DFT results

Calculations on ordered GaSb<sub>0.875</sub>P<sub>0.125</sub> [F-43m] with PET-OMAD-S+D3(BJ) (machine-learned potential) yield a GaP–GaSb mixing energy (F-43m endmembers as reference) of 24.84 meV per atom.